{"formula": "Ti-Ta-Nb-Al compound TiTa₂NbAl₁₂", "sg": "Pmmm", "case": "Sc at the Ta position, 1 in 4", "xc": "r²SCAN", "lattice constant a [Å]": 3.837, "lattice constant b [Å]": 7.684, "lattice constant c [Å]": 8.602, "mean distance from the doped site to its 12 nearest neighbours [Å]": 2.855, "change in volume per atom [%]": 1.289}
{"formula": "scandium gallium nitride Sc₂GaN₃", "sg": "I4/mmm", "case": "(110) surface, 8.8 Å film", "xc": "PET-OMAD-S (machine-learned potential)", "surface energy [J/m²]": 1.09}
{"formula": "BiSbO2Br2", "case": "sheet", "xc": "DFT-LDA", "highest zone-centre vibration of the computed cell [cm⁻¹]": 532.2}
{"formula": "ordered Cd₀.₅Hg₀.₅S", "case": "(112̄0) thin film, about 8 Å thick ({110} on the underlying cubic axes), with Se for the outermost S", "xc": "HSE06@PBE", "electron affinity [eV]": 4.34}
{"formula": "tantalum niobium carbide TaNb₂C₃", "sg": "P2/m", "case": "neutral vacancy on the Nb sublattice (site 3 of 3), 24-atom cell, from the pure elements", "xc": "MACE-MPA-0 (machine-learned potential)", "defect formation energy [eV]": 4.58}
{"formula": "lanthanum iron cobalt silicide La₂FeCoSi₂", "sg": "P4̄m2", "case": "Au at the Co position, 1 in 4", "xc": "r²SCAN", "remark": "doubtful: it includes the strain energy of another functional's geometry", "substitution energy [eV]": 0.50}
{"formula": "W-Ta-Mo compound W₄TaMo₃", "sg": "Pm", "xc": "r²SCAN", "density of states within about 0.4 eV of the Fermi level [states/eV per atom]": 0.480, "energy of mixing from WMo and WTa in the Ama2 structure [meV/atom]": -24.83}
{"formula": "wurtzite AlN", "sg": "P63mc", "case": "(10-10) surface, 8.1 Å film", "xc": "HSE06+D3(BJ)-ATM", "ionization potential [eV]": 6.35, "lab value": "AlN (P63mc): ionisation energy 9.5 eV (air-exposed epitaxial film, unchanged after sputter and anneal, synchrotron ARUPS)"}